Computed values

| formula | system | theory | remark | change in the ferromagnetic slab's spin moment on coating [μB per molecule] |
|---|---|---|---|---|
| bare Co(0001) | ordered monolayer of the carboxylic acid C11H5F17O2 (R-COOH → RCOO* + ½ H2, R = 1H,1H,2H,2H-perfluorodecyl), 3.81 molecules per nm², 2 per cell | BEEF-vdW on rev-vdW-DF2 geometries | not checked against measurements; uncertain by about 0.2 μB | -0.1 |
| bare Ni(111) surface | ordered monolayer of the phosphonic acid C11H25O3P (R-PO(OH)2 → RPO3H* + ½ H2, R = undecyl), 3.85 molecules per nm², 1 per cell | r2SCAN+rVV10 on rev-vdW-DF2 geometries | not checked against measurements; uncertain by about 0.2 μB | 0.2 |